NaAg₃ZrSe₄ (P-43m, cubic), under biaxial strain of -2% in the (111) plane by DFT-r2SCAN → lattice parameter a 6.286 angstrom, ρ_calc 5.047 g/cc, nearest-neighbor distance averaged over all atoms 2.630 angstrom, minimum distance from Se to its nearest neighbors 2.556 angstrom, largest Se–ligand distance in the first coordination shell 2.894 angstrom, strain along the (111) plane normal 2.564 %
MnSeTe (P3m1, trigonal) by r²SCAN+rVV10 → lattice parameter a 3.739 angstrom, c-axis lattice parameter 5.820 angstrom, ρ_calc 6.164 g/cc, nearest-neighbor distance averaged over all atoms 2.574 angstrom
Al₄N₃As (Pmm2, orthorhombic) by DFT-r2SCAN → lattice parameter a 3.243 angstrom, lattice parameter b 6.824 angstrom, c-axis lattice parameter 4.572 angstrom, ρ_calc 3.691 g/cc, nearest-neighbor distance averaged over all atoms 1.974 angstrom
BaSrAu₄Ag₂Zn₄ (C2/m, monoclinic), at p = 3 GPa by DFT-r2SCAN → lattice parameter a 16.20 angstrom, lattice parameter b 4.471 angstrom, c-axis lattice parameter 7.736 angstrom, ρ_calc 10.05 g/cc, nearest-neighbor distance averaged over all atoms 2.743 angstrom, minimum distance from Au to its nearest neighbors 2.573 angstrom